Formula; Case; Theory; Remark; Result
Re(0001) with 1.0 Cl per nm² on its terrace; etch step *ReCl2 + *Cl → ReCl3(g) (the Re is an adatom, and takes Cl from the terrace), 1.05 nm² cell; RPBE//r2SCAN+rVV10; "not checked against measurements; a higher saddle may lie on the way; the open-shell product is less sure"; max_(i<j) (E_j − E_i) along the reaction path, including desorption 4.47 eV
Cl-terminated Si(001)-(2×1); "reaction Ge2H6(g) + Cl* → GeH3* + GeH3Cl(g) (exchange with a surface group; the two bonds swap partners) at a surface Ge atom next to Ge, 2.36 nm² surface cell"; HSE06-D3(BJ)//r2SCAN+rVV10; "not checked against measurements; includes a rearrangement after desorption"; ΔE‡_overall, largest rise from any state to a subsequent one, desorption step included 2.12 eV
hydroxylated α-cristobalite SiO₂(101) (4.9 OH/nm², single silanols); "etch step (*O)SnF3 + HF(g) + H2O(g) → *OH + H2O(g) + SnF4(g) (HF breaking the last Sn-O back bond, with H2O as the proton's relay; once the site has reacted with 2 HF; Sn in place of the reacting Si atom; the site also has a dative bond to *OH), 1.63 nm² surface cell"; RPBE//r2SCAN+rVV10; "r2SCAN+rVV10 missed its lab check on barriers; a barrierless path may exist; a better way to the gas may need less; a higher saddle may lie on the way; a lower adsorbed state, with the proton already passed, may exist; a proton is already shared or passed in the adsorbed state; other bonds change too; the saddle covers only a later part of the step"; ΔE_overall (maximum of later-state minus earlier-state energy, incl. desorption) 1.61 eV
N diffusing outward at the Mo(111) surface; 1.9 × 10¹⁴ N atoms/cm², migration from the most favorable site 2.15–4.3 Å deep to the most favorable one no deeper than 2.15 Å; BEEF-vdW on rescaled rev-vdW-DF2 geometries; -; ZPE-uncorrected overall barrier 1.10 eV